First-principles data

Compound & Symmetry & Case & Method & Remark & Work function φ [eV] \\
\hline
ScFeSi & P4/nmm & (100) surface, 5.8 Å slab & HSE12s & - & 3.92 \\
SnO2 & - & antimony substituting for tin in a sheet, 1/12 substitution & DFT (LDA) & doubtful & 5.62 \\
Mg3WN3 & Cmcm & (001) surface, 8.9 Å slab & hybrid DFT (HSE06) & - & 3.19 \\
FePtNi & C2 & (001) surface, 10.6 Å film & DFT-PBEsol & - & 5.25 \\
Hf2ZnC & R-3m & (11-20) surface, 8.1 Å film & DFT-PBEsol & - & 3.32 \\
CoSe & R-3m & nanosheet, 4-layer & rMS-RPBEl & - & 4.26 \\
YFeB & P4/nmm & (100) surface, 8.8 Å slab & rev-vdW-DF2 & - & 3.95 \\
TaReSi & P-62m & (10-10) surface, 17.8 Å slab & DFT-PBEsol & - & 4.62 \\
TiGa2 & I41/amd & (001) surface, 12.1 Å slab & DFT-PBEsol & - & 4.12 \\
La3Pt4Ge2 & C2/m & (010) surface, 8.6 Å slab & DFT (r2SCAN) & - & 3.69 \\
YAu & - & (100) film, about 11 Å thick, with Co for the outermost Au & BEEF-vdW & - & 3.28 \\
Mg2Au4AgAl & R-3m & (11-20) surface, 9.1 Å slab & HSEsol & - & 4.47 \\